mono-H-terminated Si(100)-(2×1) (one H bonded to each dimer atom), etch step (*O)2(*SiH)SiH + HCl(g) → (*O)2SiHCl + *SiH2 (HCl breaking the Si-Si dimer bond; O inserted in two of its back bonds), in-plane supercell area: 1.18 nm2 | rev-vdW-DF2//r2SCAN+rVV10 (remark: not checked against measurements) | adsorption energy before reaction (negative if bound) -0.12 eV | reaction energy (from the separated reactants to the product) -1.43 eV
silanol-terminated alpha-cristobalite SiO2 (101) surface, 4.9 OH nm⁻², all single silanols, etch step (*O)2SiF2 + HCl(g) → (*O)SiClF2 + *OH (HCl breaking the Si-O back bond; once the site has reacted with 1 HF), in-plane supercell area: 1.63 nm2 | HSE06-D3(BJ)//r2SCAN+rVV10 (remark: not checked against measurements) | adsorption energy before reaction (negative if bound) -0.50 eV | reaction energy (from the separated reactants to the product) 0.22 eV | reaction energy (from the separated reactants to the product, at the best site found) 0.03 eV